First-principles data

We ran MACE-MPA-0 (machine-learned potential) on orthorhombic Ti3MoCo2Si3 (Amm2) (biaxially strained by +1% in the (001) plane) and found that its volume is 13.8 Å³/atom.
When rhombohedral Sc4Ag2HgAl (R-3m) is calculated with DFT-HSE06, the volume is 20.5 Å³/atom.
When trigonal V2PdAuS4 (P312) is calculated with PET-MAD-S 1.6 (machine-learned potential), the volume is 16.4 Å³/atom.
When orthorhombic zirconium pentatelluride (ZrTe5) (Cmcm) is calculated with r²SCAN+rVV10, the volume is 33.9 Å³/atom.